DFT results

Formula  Case  Theory  Remark  Ionisation potential shift relative to the clean slab (measured from the bulk valence band maximum, averaged over the two faces) [eV]
free-standing (101) slab of polar orthorhombic (Pca21) HfO2 with 8 cation layers  polar axis c, with 3 × (O replaced by NH) on each face per 36 Å² cell  HSE06 on r²SCAN+rVV10 geometries  not checked against measurements; the bare film is only metastable; it may have no barrier to the lower form; sensitive to the arrangement of H; only metastable  -0.92
free-standing (010) slab of polar orthorhombic (Pca21) ZrO2 with 2 cation layers  polar axis c, with 2 H2O taken up on each face per 27 Å² cell  HSE06 on r²SCAN+rVV10 geometries  not checked against measurements; the bare film is only metastable; sensitive to the arrangement of H  -0.15
unsupported 8-cation-layer Hf0.5Zr0.5O2 (210) slab cleaved from the antipolar Pbca phase  indexed on a 10.0 × 5.2 × 5.1 Å cell, Hf and Zr in alternate planes, with 6 H2O taken up on each face per 73 Å² cell  one-shot HSE06 on r²SCAN+rVV10 orbitals and geometries  not checked against measurements; sensitive to the arrangement of H  0.08